Simulation summary

NaLiCuAs (Ama2) was studied in HSEsol, where its computed band gap equals 0.90 eV. Within TASK, an isolated sheet of Hf₂ZrSe₄Te₂ (Cm) (layer number N = 1) is found to have a computed band gap of 0.69 eV.